DFT-PBEsol run on Al-site W at the [1-10] symmetric tilt Σ3 (112) grain boundary in CsCl-type NiAl, one solute atom per 0.80 nm² (remark: not checked against measurements) finished: solute binding energy at the most stable site relative to a substitutional site in bulk NiAl, negative if bound = -0.13 eV